Simulation summary

Crystal & Case & Functional & Remark & Fermi-referenced Pt 4f7/2 XPS binding energy calibrated to a single measured peak [eV] & Pt 4f7/2 relative binding energy (substrate line set to zero) [eV] & Pt 4f7/2 BE shift from the substrate line (initial-state part only) [eV] & Final-state component of the Pt 4f7/2 CLS (referenced to the substrate line) [eV] \\
\hline
clean Pt(111) & surface Pt atom (bonded to 9 Pt, and to C of the adsorbate; 0.2 Å above the adsorbate-free surface's top heavy atom; one of 3 alike) beside the adsorbed product of the step Ru(dmbd)(CO)3 → C9H9O3Ru* + H* (Ru(dmbd)(CO)3 dissociates at a C-H bond of one of the diene's methyls; dmbd = 2,3-dimethylbutadiene), adsorbed at an areal density of 0.94/nm² & r²SCAN ΔSCF on r²SCAN+rVV10 geometries & its lab check passed, but had no case like this; the program warned about the relaxation's electronic state; the product may have lower forms & 71.61 & 0.55 & 0.16 & 0.39 \\